DFT results

r2SCAN+rVV10 predicts that Al in dilute solid solution in 1T-VSe2 (remark: it replaces V) has a dissolution enthalpy under solute-saturated conditions of 0.57 eV and a volume change of the host lattice of 1.8 Å³ per solute atom. DFT-r2SCAN predicts that Ba in dilute solid solution in β1-Ni3Si (remark: it replaces Si) has a dissolution enthalpy under solute-saturated conditions of 4.76 eV and a volume change of the host lattice of 18.1 Å³ per solute atom. DFT-r2SCAN gives a dilute B solute on Ge's site in B20 FeGe (P213) a dissolution enthalpy under solute-saturated conditions of 1.58 eV and a volume change of the host lattice of -8.0 Å³ per solute atom. DFT-r2SCAN gives Al in dilute solid solution in Pt2ZrGa (Cmcm) (remark: it replaces Ga) a dissolution enthalpy under solute-saturated conditions of 0.27 eV and a volume change of the host lattice of -0.5 Å³ per solute atom. DFT-r2SCAN predicts that Cu in dilute solid solution in TiW3 (Fm-3m) (remark: it replaces W) has a dissolution enthalpy under solute-saturated conditions of 0.98 eV and a volume change of the host lattice of -2.4 Å³ per solute atom. DFT-r2SCAN gives Si in dilute solid solution in La2Ni2In (Pbam) (remark: it replaces Ni) a dissolution enthalpy under solute-saturated conditions of 0.60 eV and a volume change of the host lattice of 8.5 Å³ per solute atom. DFT-r2SCAN gives Cu in dilute solid solution in NbNiP (Pnma) (remark: it replaces Ni) a dissolution enthalpy under solute-saturated conditions of 0.63 eV and a volume change of the host lattice of 1.7 Å³ per solute atom. DFT-r2SCAN gives Cu in dilute solid solution in orthorhombic CoSe2 (remark: it replaces Co) a dissolution enthalpy under solute-saturated conditions of 0.33 eV, a volume change of the host lattice of 5.6 Å³ per solute atom and a solute magnetic moment of -0.2 μ_B. DFT-r2SCAN predicts that Si in dilute solid solution in MnCu3 (Pm-3m) (remark: it replaces Cu) has a dissolution enthalpy under solute-saturated conditions of 0.24 eV, a volume change of the host lattice of -0.8 Å³ per solute atom and a solute magnetic moment of 0.1 μ_B. DFT-r2SCAN predicts that Al in dilute solid solution in Ti7NbN8 (Fm-3m) (remark: it replaces Nb) has a dissolution enthalpy under solute-saturated conditions of 0.45 eV and a volume change of the host lattice of -4.7 Å³ per solute atom. DFT-r2SCAN gives W in dilute solid solution in NbAs (I4_1md) (remark: it replaces Nb) a dissolution enthalpy under solute-saturated conditions of 0.38 eV and a volume change of the host lattice of -3.3 Å³ per solute atom. DFT-r2SCAN gives a dilute O substitutional on C (O_C) in tetragonal YC2 a dissolution enthalpy under solute-saturated conditions of 3.24 eV, a volume change of the host lattice of -0.3 Å³ per solute atom and an E_bind of the solute with its most strongly bound neighboring vacancy of 3.04 eV. DFT-r2SCAN predicts that Mn in dilute solid solution in BaIr2Si2 (P2_1/c) (remark: it replaces Si) has a dissolution enthalpy under solute-saturated conditions of 0.68 eV, a volume change of the host lattice of 6.5 Å³ per solute atom and a solute magnetic moment of 3.6 μ_B. DFT-r2SCAN predicts that Pd in dilute solid solution in L12 Ni3Ge (remark: it replaces Ni) has a dissolution enthalpy under solute-saturated conditions of 0.60 eV and a volume change of the host lattice of 5.6 Å³ per solute atom. DFT-r2SCAN predicts that Y in dilute solid solution in CsCl-type NiAl (remark: it replaces Al) has a dissolution enthalpy under solute-saturated conditions of 1.83 eV and a volume change of the host lattice of 14.8 Å³ per solute atom. DFT-r2SCAN predicts that Ba in dilute solid solution in Al3TiN4 (Pm-3m) (remark: it replaces Al) has a dissolution enthalpy under solute-saturated conditions of 6.45 eV and a volume change of the host lattice of 23.2 Å³ per solute atom.